First-principles data

* amorphous InGaZnO4, Ga atom (with a share of the trapped electrons; neighbours O at 1.90, 1.91, 1.92 and 2.32 Å; nearest metal Ga at 2.71 Å; 1.67 Å from the defect) at an O vacancy (charge 0; the missing O was bonded to 1 In, 2 Ga and 1 Zn; nearest metals Ga at 1.5 Å, Ga at 1.7 Å, Zn at 2.2 Å, In at 2.4 Å and Ga at 3.5 Å): r2SCAN (remark: a learned potential made the glass) change in atomic-sphere s occupancy Δns (same atom, with the defect minus without) 0.06